Calculated properties

Yb6NpO12 (ytterbium neptunium oxide) [R-3] by r2SCAN+U => magnetisation 0.32 T